{"compound": "Cs₂MgSnH₆", "space_group": "#225", "method": "a calculation of effective masses (r2SCAN on HSE06's structure, without spin-orbit coupling)", "depth of the highest opposite-spin valence state below the valence band maximum [eV]": 0.00, "larger of mean m_e* and mean m_h* at the r²SCAN level [m₀]": 0.46}